monoclinic NaN<sub>2</sub>HO<sub>6</sub> (C2/c, no. 15) by r²SCAN → r2SCAN gap without SOC 3.97 eV
monoclinic HfP<sub>2</sub>S<sub>8</sub> (C2/m, no. 12) by r²SCAN → r2SCAN gap without SOC 1.03 eV